Calculated properties

1. intermetallic ScMgGa2 [P4/mmm], (001) surface, outermost layer ScMg, subsurface 2 Ga: r²SCAN work function Φ 4.14 eV
2. CdGaSbS [R3m], Ga-site Ni: r²SCAN+rVV10 with HSE06 band edges unpaired electron count at charge -1 2
3. PdSe2O5 [C2/c], Pd-site Er: r²SCAN+rVV10 with HSE06 band edges (remark: further charges may be stable) luminescence band width at room temperature for capture of a hole by the defect with charge 0 0.49 eV
4. powellite (calcium molybdenum oxide), (101) surface, outermost layer CaO, subsurface O, from the bulk band edges: r²SCAN VBM depth below vacuum 6.36 eV
5. Rb2O2 [Immm], (011) surface, ending in Rb over O, from the bulk band edges: r²SCAN (remark: The ionisation energy lies outside the usual range, so it may be wrong) VBM depth below vacuum 1.70 eV
6. MgP2O6 (magnesium metaphosphate) [C2/c], O vacancy, site (0.03, 0.38, 0.4), multiplicity 8, Wyckoff letter f: r²SCAN with HSE06 band edges (remark: further charges may be stable) photoluminescence linewidth at room temperature for recombination of a conduction-band electron with the defect in charge state +1 1.03 eV
7. gallium(III) antimonide-I, Ga on the Sb site, in the growth environment that most promotes this defect: r²SCAN+rVV10 with HSE06 band edges (remark: further charges may be stable) ΔEf(q = 0) with the Fermi energy at the VBM 1.03 eV, ΔEf(q = -1) with the Fermi energy at the VBM 1.16 eV, ΔEf(q = -2) with the Fermi energy at the VBM 1.42 eV
8. Ca3Al2As4 (calcium aluminum arsenide) [C2/c], As vacancy, site (0.15, 0.09, 0.94), multiplicity 8, Wyckoff letter f: r²SCAN with HSE06 band edges (remark: further charges may be stable) (2−/3−) defect level above the top of the valence band 1.66 eV, (2−/3−) defect level below the bottom of the conduction band 0.07 eV
9. L10 iron platinum, isolated Zn solute atom: r²SCAN (remark: it replaces Fe) solution energy E_sol at solute saturation 0.15 eV, volume change of the host lattice 1.0 Å³ per solute atom
10. AlN (aluminium nitride), N diffusion via vacancies, wurtzite, 3+ charge state: HSE06 (remark: not checked against measurements) single-hop diffusion barrier at the shortest hop distance of 3.07 Å 3.05 eV
11. ZnTe [F-43m], interstitial Ta: HSE06 (2+/1+) defect level above the top of the valence band 1.40 eV, (2+/1+) defect level below the bottom of the conduction band 0.92 eV, (1+/0) defect level above the top of the valence band 1.93 eV, (1+/0) defect level below the bottom of the conduction band 0.39 eV
12. body-centered cubic zirconium, (310) surface, outermost layer a half-occupied layer of Zr, subsurface Zr: r²SCAN outward relaxation of surface Zr atoms relative to the slab center -0.40 Å
13. SrAg2Si2 (strontium silver silicide) [I4/mmm], neutral Ag vacancy, Ag-rich conditions: r²SCAN E_f (unrelaxed) 1.27 eV, ΔM_tot 0.0 μB
14. CaCu2O4 (calcium copper oxide) [I41/a], Cu-site Fe: r²SCAN with HSE06 band edges zero-phonon line (ZPL) for hole capture at q = 0 1.62 eV, reorganization energy for hole capture by the q = 0 defect 0.14 eV, peak emission energy Eem for hole capture at charge 0 (if radiative) 1.49 eV, luminescence band width at room temperature for capture of a hole by the defect with charge 0 0.20 eV
15. 2H-moly disulfide, S-site Se adjacent to Mo-site W: HSE06 pair binding energy for Se_{S}⁰ + W_{Mo}⁰ ⇌ (Se_{S}–W_{Mo})⁰ (positive if bound) -0.03 eV
16. cubic SrZrO3 [Pm-3m], (100) surface, ending in ZrO2 over SrO and, on the other side, ending in SrO over ZrO2: r²SCAN mean surface excess energy per unit area 1.17 J m⁻², ESS − EV (filled surface states) 0.25 eV, average isotropic surface stress (positive = tensile) 1.3 N/m